First-principles data

1. free-standing (111) slab of polar orthorhombic (Pca21) HfO₂ with 5 cation layers, polar axis along c, 1 HF adsorbed on each surface per 45 Å² cell: one-shot HSE06 on r2SCAN+rVV10 orbitals and geometries (remark: not checked against measurements; sensitive to the arrangement of H) ionisation energy change ΔIE from the bare film (bulk band-edge reference, two-face average) 0.35 eV
2. isolated slab with 6 metal-atom layers built from bulk P21/c Hf₀.₅Zr₀.₅O₂ in the (100) orientation, cations ordered in alternating Hf and Zr planes, 3 H₂O per surface, in-plane cell area 27 Å²: one-shot HSE06 on r2SCAN+rVV10 orbitals and geometries (remark: not checked against measurements; some molecules are loosely bound and turn easily; sensitive to the arrangement of H) ionisation energy change ΔIE from the bare film (bulk band-edge reference, two-face average) -1.31 eV
3. isolated slab with 8 metal-atom layers built from bulk P21/c ZrO₂ in the (011) orientation, double-sided H₂O adsorption, 3 per side per 38 Å² cell: one-shot HSE06 on r2SCAN+rVV10 orbitals and geometries (remark: not checked against measurements; sensitive to the arrangement of H) ionisation energy change ΔIE from the bare film (bulk band-edge reference, two-face average) -0.31 eV
4. free-standing (0001)-cut membrane of corundum-structured Ga₂O₃ (R-3c) comprising 6 cationic layers, 2 adsorbed H₂O per face per 22 Å² surface unit cell, indices based on a 5.0 × 5.0 × 13.4 Å unit cell: one-shot HSE06 on r2SCAN+rVV10 orbitals and geometries (remark: not checked against measurements; some molecules are loosely bound and turn easily; sensitive to the arrangement of H) ionisation energy change ΔIE from the bare film (bulk band-edge reference, two-face average) 0.17 eV
5. isolated slab of 4 cation layers cleaved from bulk rutile TiO₂ (P42/mnm) along the (110) plane, 2×1 supercell, 2 H₂O adsorbed on each surface per 38 Å² cell: one-shot HSE06 on r2SCAN+rVV10 orbitals and geometries (remark: not checked against measurements; sensitive to the arrangement of H) ionisation energy change ΔIE from the bare film (bulk band-edge reference, two-face average) -1.29 eV
6. free-standing (110) film of 10 cation layers cut from zinc blende (F-43m) AlN, Miller indices referred to a 4.4 × 4.4 × 4.4 Å cell, 2×2 surface cell, 3 HF adsorbed per 54 Å² cell on each surface: one-shot HSE06 on r2SCAN+rVV10 orbitals and geometries (remark: not checked against measurements; sensitive to the arrangement of H) ionisation energy change ΔIE from the bare film (bulk band-edge reference, two-face average) 1.56 eV